| Compound | Space group | Case | Theory | Remark | Isotropic hf interaction constant a of ⁶⁹Ga [MHz] | ⁶⁹Ga anisotropic hyperfine parameter b (A∥ = a + 2b) [MHz] |
|---|---|---|---|---|---|---|
| wurtzite GaN | P63mc | Mn on Ga's site next to a vacancy of Ga, charge +2, spin 5/2, about Cs symmetry, nucleus: Ga with 4 N at 1.93 to 1.94 Å, 4.53 Å from the atom with the most spin, mean of 2 alike | PBEsol on HSE06 geometries | a state with opposed spins is lower; the ground state is unsure; not a gapped ground state in this method; the isotropic part lacks core polarization | -18.7 | -0.39 |